tetragonal intermetallic Au2AgZn (P4/mmm, No. 123), at 6 GPa by HSE06 hybrid DFT → density of states within about 0.2 eV of the Fermi energy 0.236 states/eV per atom, average vF 12.30 10⁵ m/s
cubic barium tin niobium oxide (Ba2SnNbO6) (Fm-3m, No. 225) by vdW-DF-cx → density of states within about 0.2 eV of the Fermi energy 0.180 states/eV per atom
NiAl3 (Pmmm) by r2SCAN meta-GGA → density of states within about 0.2 eV of the Fermi energy 0.398 states/eV per atom, isotropically averaged Drude plasma energy 7.826 eV, ρ0λ averaged over transport directions 7.606 10⁻¹⁶ Ω m²
orthorhombic LuHgOS (Cmme, No. 67) by AM05 → density of states within about 0.2 eV of the Fermi energy 0.666 states/eV per atom